When La2ScAlO6 [R-3, rhombohedral] is calculated with vdW-DF-C09, the reciprocal of the direction-averaged inverse hole effective mass is 0.985 m₀.